DFT results

compound & system & theory & remark & result \\
\hline
hydroxyl-covered (0001) face of alpha-Al$_2$O$_3$ with 15.3 bridged OH groups/nm² & band of the symmetric Si-Cl stretch of Cl bonded to Si (mixed with the motion of the slab's own bonds; skeletal bend at Si bonded to three Cl and O; one mode per cell) at the reacting site after the step O-H* + SiCl4 → O-SiCl3* + HCl, 1.4 nm² per periodic cell & r2SCAN+rVV10 & the product may have lower forms & avg. bond length (stretching bonds) 2.061 Å; longitudinal Cartesian force constant between the bonded atoms 12.8 eV/Å² \\
otherwise H-covered Si(110) & band of the Si-H stretch of SiH bonded to three Si (one mode per cell) at the reacting site before the step SiH3CH3(g) → SiH2CH3* + H* (at two bonded surface atoms (bare Si and bare Si)), 1.3 nm² cell & r2SCAN+rVV10 & - & avg. bond length (stretching bonds) 1.493 Å; longitudinal Cartesian force constant between the bonded atoms 16.0 eV/Å² \\
amorphous SiO$_2$ surface model (OH coverage = 4.1 nm⁻²) & band of the antisymmetric Si-O stretch of OH bonded to Si (mixed with the bend of OH bonded to Si; motion of the slab's own bonds; one mode per cell) at the reacting site after the step O-H* + SiMe3Cl → O-SiMe3* + HCl, 1.5 nm² per periodic cell & DFT-PBEsol & one small patch, and a learned potential made the glass; the product may have lower forms & avg. bond length (stretching bonds) 1.614 Å \\
AlN(10-10), with one NH2 on each top Al and one H on each top N & band of the Mo-N stretch of NH bonded to Al and Mo (mixed with the Al-N stretch of NH bonded to Al and Mo; bend of NH bonded to Al and Mo; one mode per cell) at the reacting site after the step N-H* + MoO2Cl2 → N-MoO2Cl* + HCl, 0.9 nm² cell & DFT-PBEsol & the product may have lower forms & avg. bond length (stretching bonds) 1.933 Å \\
(2×1)-reconstructed Ge(100) surface with each dimer capped by one SH and one H and all SH on the same side of the row & band of the Ge-H stretch of GeH bonded to three Ge (4 modes per cell), 1.3 nm² per periodic cell & rev-vdW-DF2 & - & avg. bond length (stretching bonds) 1.554 Å \\
β-Si3N4(0001) with 6.0 NH2 and 6.0 NH per nm² & band of the symmetric N-H stretch of weakly hydrogen-bonded NH2 bonded to Si (one mode per cell) at the reacting site after the step N-H* + SiMe2(NMe2)2 → N-SiMe(NMe2)2* + CH4, 1.5 nm² cell & rev-vdW-DF2 & the product may have lower forms & avg. bond length (stretching bonds) 1.024 Å \\
hydroxylated m-HfO$_2$($\bar{1}$11) surface (OH coverage: 2.3 nm⁻² terminal, 2.3 nm⁻² bridging) & band of the O-H stretch of hydrogen-bonded OH bonded to two Hf and Mo (one mode per cell) at the reacting site after the step Mo(CO)6 → Mo(CO)5* + CO, 1.3 nm² per periodic cell & r2SCAN+rVV10 & the product may have lower forms & avg. bond length (stretching bonds) 1.021 Å; longitudinal Cartesian force constant between the bonded atoms 26.2 eV/Å²; HB length (H...O) 1.59 Å \\
GaN(0001) slab with its topmost Ga atoms present as 75% Ga–OH and 25% Ga–H$_2$O & band of the O-H stretch of weakly hydrogen-bonded OH bonded to Ga (5 modes per cell), 1.0 nm² per periodic cell & r2SCAN+rVV10 & the slab has an unscreened polarization field & avg. bond length (stretching bonds) 0.970 Å; longitudinal Cartesian force constant between the bonded atoms 46.4 eV/Å²; HB length (H...O) 2.30 Å \\